| formula | space group | case | method | remark | result |
|---|---|---|---|---|---|
| Mg2NbIr(110) slab | F-43m | film 18.0 angstroms in thickness | r2SCAN meta-GGA | - | work function φ 3.86 eV |
| Sc2Zr3Zn2(11-20) slab | R3m | film 9.5 angstroms in thickness | HSE03 | doubtful: the average over energy may be far from the value at the Fermi level itself, and can even change the other way | density of electronic states g(E) within roughly 0.2 eV on either side of the Fermi level 0.804 states/eV per atom |
| PtAg15 | P-6m2 | neutral Ag self-interstitial, periodic cell with 32 atoms | DFT (PBEsol) | - | density of electronic states g(E) within roughly 0.4 eV on either side of the Fermi level 0.290 states/eV per atom |
| Rb2CdF2Cl2(100) slab | I4/mmm | film 6.9 angstroms in thickness | HSE06 hybrid DFT | - | surface energy σ 0.26 J/m^2 |
| La2Rh4GaSn3 | C222 | As substituting for Sn (4-fold site), 1 in 9 | optB88-vdW | - | density of electronic states g(E) within roughly 0.4 eV on either side of the Fermi level 0.683 states/eV per atom |
| In4Al2N3P3 | Cm | neutral In vacancy (next to 1 N and 3 P), 36-atom cell | r2SCAN meta-GGA | - | mean outward displacement of first-shell atoms from the defect site -0.483 Å; largest atomic shift in the host crystal 1.500 Å |
| SrZnGa(100) slab | Imm2 | film 6.9 angstroms in thickness | HSE06 hybrid DFT | doubtful: it includes the strain energy of another functional's geometry | surface energy σ 0.86 J/m^2 |
| FeAl6 | Cmcm | Ni at the Al position (site 3 of 3), substitution level 1/24 | TM | doubtful: it includes the strain energy of another functional's geometry | energy of substitution -0.17 eV |